{"formula": "Ge", "case": "Sb on a lattice site adjacent to a vacancy (SbGe–VGe), at the measured lattice, charge 0, spin 1/2, about Cs symmetry, nucleus: Ge with 4 Ge at 2.45 to 2.47 Å, 2.47 Å from the atom with the most spin", "xc": "HSE06", "remark": "the isotropic part lacks core polarization", "isotropic component of the germanium-73 hyperfine tensor [MHz]": -6.95, "anisotropic ⁷³Ge hyperfine coupling constant b (A∥ = a + 2b) [MHz]": -2.17}